bare amorphous InGaZnO4, O atom (in C2H5O; bonded to C, and to 2 Zn of the surface) of reacted Si(OEt)4 (split into C6H15O3Si (on O and Zn) and C2H5O (on Zn)), coverage 0.86 per nm²
functional: PBEsol ΔSCF on r2SCAN+rVV10 geometries
remark: not checked against measurements; one small patch, and a learned potential made the glass; other products may be lower
core-level O 1s binding-energy shift (relative to O bonded to C and Si in gaseous Si(OEt)4): -0.58 eV